Calculations on the complex formed by a Si substitutional on Hf and an O self-interstitial in monoclinic HfO2 with DFT-r2SCAN yield a binding energy E_b for (Si_Hf–O_i)^• from Si_Hf^× + O_i^• (positive if bound) of 1.07 eV, a binding energy E_b for (Si_Hf–O_i)^× from Si_Hf^× + O_i^× (positive if bound) of 0.86 eV and a binding energy E_b for (Si_Hf–O_i)′′ from Si_Hf^× + O_i′′ (positive if bound) of 0.98 eV.